{"compound": "Li₅Mg₂Cu₄Ge₄", "space_group": "F4̄3m, #216", "method": "r²SCAN+rVV10", "atomic volume [A^3/atom]": 14.0}
{"compound": "PbGdFeTiO6", "space_group": "Pc", "system": "(001) surface", "method": "DFT (r2SCAN)", "surface energy [J m⁻²]": 1.03}
{"compound": "HgCdSi₂As₄", "space_group": "I4̄, #82", "system": "wavelength: 940, thickness: 600, diameter: 5, bias: 1.2, gap: HSE06, bands: hse06", "method": "a photodiode's simulation (drift-diffusion, with HSE06's gap and carriers and r²SCAN's spectrum)", "photodetector bandwidth [GHz]": 61.14, "QE (λ = 940 nm) [%]": 67, "bandwidth-efficiency product (BEP) [GHz]": 41.11, "saturation photocurrent per unit area [A/cm²]": 28479.3}
{"compound": "Ta₂V₃Ge", "space_group": "Cmcm, #63", "method": "DFT (r2SCAN)", "formation enthalpy [eV per atom]": -0.27}
{"compound": "Cs₄ZnGa₂SnTe₈", "space_group": "Cc, #9", "method": "hybrid DFT (HSE06)", "theoretical minimum direct energy gap [eV]": 1.31, "bandgap calculated with spin–orbit coupling (SOC) [eV]": 1.17}
{"compound": "BeSiAs₂", "space_group": "P4̄m2, #115", "system": "temperature: 300", "method": "Boltzmann equation in PET-MAD, on a structure that the potential relaxed and DFT didn't", "average lattice thermal conductivity at 300 K from the Boltzmann transport equation with a machine-learned potential [W/(m K)]": 159.20, "MLIP-BTE lattice thermal conductivity κ_L in the best-conducting direction at 300 K [W/(m K)]": 176.17, "κ_L along the lowest-κ direction at 300 K (MLIP, BTE) [W/(m K)]": 125.24, "highest-to-lowest directional ratio of lattice thermal conductivity κ_l at 300 K obtained by solving the BTE with a machine learning potential (MLP)": 1.41, "mean lattice contribution to the thermal conductivity at 300 K with all elements monoisotopic (Boltzmann equation, machine-learnt potential) [W/(m K)]": 161.58, "mean relative phonon linewidth at 300 K (BTE, machine-learning potential) [%]": 0.28}
{"compound": "In₂Pb₂As", "space_group": "P4̄m2, #115", "method": "r²SCAN+rVV10", "atomic volume [A^3/atom]": 31.7}
{"compound": "CsSmCdTe₃", "space_group": "Cmcm, #63", "method": "r²SCAN+rVV10", "remark": "4f moments left out", "net magnetization [μB per atom]": 0.00}
{"compound": "Al2Ti3Si2O13", "space_group": "P31m", "system": "(10-10) surface", "method": "DFT (r2SCAN)", "surface energy [J m⁻²]": 1.46}
{"compound": "Mo₂CrHg₃B₆P₁₂", "space_group": "P6̄2m, #189", "system": "(101̄0) surface, no spin", "method": "DFT (r2SCAN)", "surface energy [J m⁻²]": 1.52}
{"compound": "KMoO2", "space_group": "R-3m", "system": "double counting: following, bands: r2scan, kelvin: 600, wavelength: 633", "method": "r²SCAN+DMFT at 600 K with no U on the anions", "R(633 nm) from DMFT [%]": 16, "absorption coefficient at a wavelength of 633 nm from dynamical mean-field theory [per μm]": 7.5, "photon energy at which an insulator's DMFT absorption coefficient reaches 5 μm⁻¹ [eV]": 1.2, "α_sol (200 nm film, DMFT) [%]": 65}
{"compound": "PdPtTe₂", "space_group": "P3̄m1, #164", "method": "DFT (r2SCAN)", "bulk modulus K [GPa]": 113}
{"compound": "GaSBr", "space_group": "Pmn2₁, #31", "method": "HSE06+D3", "formation enthalpy [eV per atom]": -0.88}
{"compound": "K4Sr28Sn11Bi28", "space_group": "P-4", "method": "Boltzmann equation in r²SCAN+rVV10", "coherence fraction κ_C/(κ_P + κ_C) at 300 K in vdW-corrected r2SCAN [%]": 52, "κ_L,max/κ_L,min at 300 K (r2SCAN, BTE)": 1.06, "300 K lattice thermal conductivity (LTC) in the lowest-κ direction from r2SCAN Boltzmann transport calculations [W/(m K)]": 0.26, "mode-averaged phonon linewidth normalized by frequency at 300 K in r2SCAN with van der Waals corrections [%]": 4.2, "average κ_L at 300 K (BTE, r2SCAN) [W/(m K)]": 0.27}
{"compound": "NaSr₃Bi₃WO₁₂", "space_group": "P1, #1", "method": "DFT (r2SCAN)", "theoretical minimum direct energy gap [eV]": 1.44}
{"compound": "Cu3Co2GaO6", "space_group": "P63/mcm", "method": "r²SCAN+U", "net magnetization [μB per atom]": 0.00}